Relaxed structures from a DFT study of Sb on Ni's site in Ni (Fm-3m)

They can include metastable forms and reference structures, such as a clean host or a free molecule. Learned potentials proposed many of the starting structures, and made any amorphous part.

A periodic cell (Ni107Sb, net moment 70.7 μB), relaxed in RPBE:
108
Lattice="0 -10.6589 0 -10.6589 0 0 0 0 -10.6589" pbc="T T T"
Ni -7.095 -8.883 -8.887
Ni -3.572 -8.882 -8.887
Sb -0.005 -8.883 -8.889
Ni -8.834 -7.053 -8.888
Ni -5.333 -7.102 -8.888
Ni -1.834 -7.053 -8.888
Ni -7.089 -5.309 -8.888
Ni -3.578 -5.309 -8.888
Ni -0.004 -5.314 -8.888
Ni -8.882 -3.553 -8.888
Ni -5.334 -3.553 -8.888
Ni -1.786 -3.553 -8.888
Ni -7.089 -1.797 -8.888
Ni -3.578 -1.798 -8.888
Ni -0.004 -1.792 -8.888
Ni -8.834 -0.053 -8.888
Ni -1.833 -0.055 -8.887
Ni -5.333 -0.005 -8.888
Ni -8.835 -8.884 -7.061
Ni -5.333 -8.882 -7.107
Ni -1.834 -8.883 -7.058
Ni -7.097 -7.097 -7.103
Ni -3.569 -7.097 -7.102
Ni -0.005 -7.053 -7.06
Ni -8.877 -5.317 -7.103
Ni -5.334 -5.325 -7.106
Ni -1.79 -5.317 -7.102
Ni -7.106 -3.553 -7.106
Ni -3.562 -3.553 -7.106
Ni -0.004 -3.553 -7.107
Ni -8.877 -1.789 -7.102
Ni -5.333 -1.781 -7.106
Ni -1.79 -1.789 -7.103
Ni -0.004 -0.053 -7.06
Ni -7.098 -0.009 -7.102
Ni -3.569 -0.009 -7.102
Ni -7.089 -8.883 -5.315
Ni -3.578 -8.883 -5.314
Ni -0.004 -8.883 -5.32
Ni -8.878 -7.096 -5.323
Ni -5.334 -7.1 -5.331
Ni -1.79 -7.096 -5.323
Ni -7.106 -5.325 -5.331
Ni -3.562 -5.325 -5.331
Ni -0.004 -5.309 -5.314
Ni -8.88 -3.553 -5.331
Ni -5.334 -3.553 -5.332
Ni -1.787 -3.553 -5.33
Ni -7.105 -1.781 -5.331
Ni -3.562 -1.781 -5.33
Ni -0.003 -1.798 -5.314
Ni -8.877 -0.009 -5.323
Ni -5.333 -0.006 -5.331
Ni -1.79 -0.009 -5.322
Ni -8.882 -8.883 -3.559
Ni -5.334 -8.883 -3.559
Ni -1.785 -8.882 -3.559
Ni -7.106 -7.1 -3.559
Ni -3.562 -7.1 -3.559
Ni -0.003 -7.101 -3.559
Ni -8.88 -5.325 -3.559
Ni -5.334 -5.327 -3.559
Ni -1.787 -5.326 -3.559
Ni -7.107 -3.553 -3.559
Ni -3.56 -3.553 -3.559
Ni -0.004 -3.553 -3.559
Ni -8.88 -1.781 -3.559
Ni -5.334 -1.78 -3.559
Ni -1.786 -1.781 -3.559
Ni -7.106 -0.006 -3.559
Ni -3.561 -0.006 -3.559
Ni -0.004 -0.005 -3.559
Ni -7.089 -8.882 -1.803
Ni -3.578 -8.882 -1.803
Ni -0.004 -8.882 -1.797
Ni -8.877 -7.097 -1.794
Ni -5.333 -7.1 -1.786
Ni -1.79 -7.097 -1.795
Ni -7.105 -5.326 -1.787
Ni -3.561 -5.326 -1.787
Ni -0.004 -5.309 -1.803
Ni -8.88 -3.554 -1.787
Ni -5.334 -3.553 -1.786
Ni -1.786 -3.553 -1.787
Ni -7.105 -1.781 -1.787
Ni -3.561 -1.781 -1.787
Ni -0.004 -1.797 -1.803
Ni -8.877 -0.01 -1.794
Ni -5.333 -0.006 -1.787
Ni -1.789 -0.01 -1.795
Ni -8.833 -8.881 -0.058
Ni -1.833 -8.882 -0.06
Ni -0.003 -7.054 -0.059
Ni -0.003 -0.054 -0.059
Ni -5.333 -8.883 -0.01
Ni -7.098 -7.097 -0.015
Ni -3.569 -7.097 -0.015
Ni -8.877 -5.317 -0.015
Ni -5.334 -5.325 -0.012
Ni -1.79 -5.317 -0.015
Ni -7.105 -3.554 -0.012
Ni -3.562 -3.553 -0.012
Ni -0.004 -3.554 -0.011
Ni -8.877 -1.789 -0.015
Ni -5.333 -1.781 -0.012
Ni -1.79 -1.789 -0.016
Ni -7.098 -0.01 -0.015
Ni -3.569 -0.01 -0.015

A periodic cell (Ni107Sb, net moment 67.9 μB), relaxed in RPBE:
108
Lattice="0 -10.6589 0 -10.6589 0 0 0 0 -10.6589" pbc="T T T"
Ni -7.091 -8.882 -8.882
Ni -3.568 -8.882 -8.882
Sb 0 -8.882 -8.882
Ni -8.83 -7.054 -8.882
Ni -5.329 -7.101 -8.882
Ni -1.829 -7.054 -8.882
Ni -7.086 -5.31 -8.882
Ni -3.573 -5.31 -8.882
Ni 0 -5.314 -8.882
Ni -8.877 -3.553 -8.882
Ni -5.329 -3.553 -8.882
Ni -1.782 -3.553 -8.882
Ni -7.086 -1.796 -8.882
Ni -3.573 -1.796 -8.882
Ni 0 -1.792 -8.882
Ni -8.83 -0.052 -8.882
Ni -1.829 -0.052 -8.882
Ni -5.329 -0.005 -8.882
Ni -8.83 -8.882 -7.054
Ni -5.329 -8.882 -7.101
Ni -1.829 -8.882 -7.054
Ni -7.094 -7.097 -7.097
Ni -3.565 -7.097 -7.097
Ni 0 -7.054 -7.054
Ni -8.873 -5.317 -7.097
Ni -5.329 -5.325 -7.1
Ni -1.786 -5.317 -7.097
Ni -7.102 -3.553 -7.1
Ni -3.557 -3.553 -7.1
Ni 0 -3.553 -7.101
Ni -8.873 -1.789 -7.097
Ni -5.329 -1.781 -7.1
Ni -1.786 -1.789 -7.097
Ni 0 -0.052 -7.054
Ni -7.094 -0.009 -7.097
Ni -3.565 -0.009 -7.097
Ni -7.086 -8.882 -5.31
Ni -3.573 -8.882 -5.31
Ni 0 -8.882 -5.314
Ni -8.873 -7.097 -5.317
Ni -5.329 -7.1 -5.325
Ni -1.786 -7.097 -5.317
Ni -7.102 -5.325 -5.325
Ni -3.557 -5.325 -5.325
Ni 0 -5.31 -5.31
Ni -8.876 -3.553 -5.325
Ni -5.329 -3.553 -5.326
Ni -1.783 -3.553 -5.325
Ni -7.102 -1.781 -5.325
Ni -3.557 -1.781 -5.325
Ni 0 -1.796 -5.31
Ni -8.873 -0.009 -5.317
Ni -5.329 -0.006 -5.325
Ni -1.786 -0.009 -5.317
Ni -8.877 -8.882 -3.553
Ni -5.329 -8.882 -3.553
Ni -1.782 -8.882 -3.553
Ni -7.102 -7.1 -3.553
Ni -3.557 -7.1 -3.553
Ni 0 -7.101 -3.553
Ni -8.876 -5.325 -3.553
Ni -5.329 -5.326 -3.553
Ni -1.783 -5.325 -3.553
Ni -7.103 -3.553 -3.553
Ni -3.556 -3.553 -3.553
Ni 0 -3.553 -3.553
Ni -8.876 -1.781 -3.553
Ni -5.329 -1.78 -3.553
Ni -1.783 -1.781 -3.553
Ni -7.102 -0.006 -3.553
Ni -3.557 -0.006 -3.553
Ni 0 -0.005 -3.553
Ni -7.086 -8.882 -1.796
Ni -3.573 -8.882 -1.796
Ni 0 -8.882 -1.792
Ni -8.873 -7.097 -1.789
Ni -5.329 -7.1 -1.781
Ni -1.786 -7.097 -1.789
Ni -7.102 -5.325 -1.781
Ni -3.557 -5.325 -1.781
Ni 0 -5.31 -1.796
Ni -8.876 -3.553 -1.781
Ni -5.329 -3.553 -1.78
Ni -1.783 -3.553 -1.781
Ni -7.102 -1.781 -1.781
Ni -3.557 -1.781 -1.781
Ni 0 -1.796 -1.796
Ni -8.873 -0.009 -1.789
Ni -5.329 -0.006 -1.781
Ni -1.786 -0.009 -1.789
Ni -8.83 -8.882 -0.052
Ni -1.829 -8.882 -0.052
Ni 0 -7.054 -0.052
Ni 0 -0.052 -0.052
Ni -5.329 -8.882 -0.005
Ni -7.094 -7.097 -0.009
Ni -3.565 -7.097 -0.009
Ni -8.873 -5.317 -0.009
Ni -5.329 -5.325 -0.006
Ni -1.786 -5.317 -0.009
Ni -7.102 -3.553 -0.006
Ni -3.557 -3.553 -0.006
Ni 0 -3.553 -0.005
Ni -8.873 -1.789 -0.009
Ni -5.329 -1.781 -0.006
Ni -1.786 -1.789 -0.009
Ni -7.094 -0.009 -0.009
Ni -3.565 -0.009 -0.009

A periodic cell (Ni107Sb, net moment 64.1 μB), relaxed in PBEsol:
108
Lattice="0 -10.388 0 -10.388 0 0 0 0 -10.388" pbc="T T T"
Ni -6.911 -8.657 -8.657
Ni -3.477 -8.657 -8.657
Sb 0 -8.657 -8.657
Ni -8.606 -6.874 -8.657
Ni -5.194 -6.92 -8.657
Ni -1.783 -6.874 -8.657
Ni -6.906 -5.175 -8.657
Ni -3.482 -5.175 -8.657
Ni 0 -5.18 -8.657
Ni -8.652 -3.463 -8.657
Ni -5.194 -3.463 -8.657
Ni -1.736 -3.463 -8.657
Ni -6.906 -1.751 -8.657
Ni -3.482 -1.751 -8.657
Ni 0 -1.746 -8.657
Ni -8.606 -0.051 -8.657
Ni -1.783 -0.051 -8.657
Ni -5.194 -0.005 -8.657
Ni -8.606 -8.657 -6.874
Ni -5.194 -8.657 -6.92
Ni -1.783 -8.657 -6.874
Ni -6.913 -6.916 -6.916
Ni -3.475 -6.916 -6.916
Ni 0 -6.874 -6.874
Ni -8.648 -5.182 -6.916
Ni -5.194 -5.19 -6.919
Ni -1.74 -5.182 -6.916
Ni -6.921 -3.463 -6.919
Ni -3.467 -3.463 -6.919
Ni 0 -3.463 -6.92
Ni -8.648 -1.744 -6.916
Ni -5.194 -1.736 -6.919
Ni -1.74 -1.744 -6.916
Ni 0 -0.051 -6.874
Ni -6.913 -0.009 -6.916
Ni -3.475 -0.009 -6.916
Ni -6.906 -8.657 -5.175
Ni -3.482 -8.657 -5.175
Ni 0 -8.657 -5.18
Ni -8.648 -6.916 -5.182
Ni -5.194 -6.919 -5.19
Ni -1.74 -6.916 -5.182
Ni -6.921 -5.19 -5.19
Ni -3.467 -5.19 -5.19
Ni 0 -5.175 -5.175
Ni -8.65 -3.463 -5.19
Ni -5.194 -3.463 -5.191
Ni -1.738 -3.463 -5.19
Ni 0 -1.751 -5.175
Ni -6.921 -1.736 -5.19
Ni -3.467 -1.736 -5.19
Ni -8.648 -0.009 -5.182
Ni -5.194 -0.006 -5.19
Ni -1.74 -0.009 -5.182
Ni -8.652 -8.657 -3.463
Ni -5.194 -8.657 -3.463
Ni -1.736 -8.657 -3.463
Ni -6.921 -6.919 -3.463
Ni -3.467 -6.919 -3.463
Ni 0 -6.92 -3.463
Ni -8.65 -5.19 -3.463
Ni -5.194 -5.191 -3.463
Ni -1.738 -5.19 -3.463
Ni -6.922 -3.463 -3.463
Ni -3.466 -3.463 -3.463
Ni 0 -3.463 -3.463
Ni -8.65 -1.736 -3.463
Ni -5.194 -1.735 -3.463
Ni -1.738 -1.736 -3.463
Ni -6.921 -0.006 -3.463
Ni -3.467 -0.006 -3.463
Ni 0 -0.005 -3.463
Ni -6.906 -8.657 -1.751
Ni -3.482 -8.657 -1.751
Ni 0 -5.175 -1.751
Ni 0 -1.751 -1.751
Ni 0 -8.657 -1.746
Ni -8.648 -6.916 -1.744
Ni -5.194 -6.919 -1.736
Ni -1.74 -6.916 -1.744
Ni -6.921 -5.19 -1.736
Ni -3.467 -5.19 -1.736
Ni -8.65 -3.463 -1.736
Ni -5.194 -3.463 -1.735
Ni -1.738 -3.463 -1.736
Ni -6.921 -1.736 -1.736
Ni -3.467 -1.736 -1.736
Ni -8.648 -0.009 -1.744
Ni -5.194 -0.006 -1.736
Ni -1.74 -0.009 -1.744
Ni -8.606 -8.657 -0.051
Ni -1.783 -8.657 -0.051
Ni 0 -6.874 -0.051
Ni 0 -0.051 -0.051
Ni -5.194 -8.657 -0.005
Ni -6.913 -6.916 -0.009
Ni -3.475 -6.916 -0.009
Ni -8.648 -5.182 -0.009
Ni -5.194 -5.19 -0.006
Ni -1.74 -5.182 -0.009
Ni -6.921 -3.463 -0.006
Ni -3.467 -3.463 -0.006
Ni 0 -3.463 -0.005
Ni -8.648 -1.744 -0.009
Ni -5.194 -1.736 -0.006
Ni -1.74 -1.744 -0.009
Ni -6.913 -0.009 -0.009
Ni -3.475 -0.009 -0.009
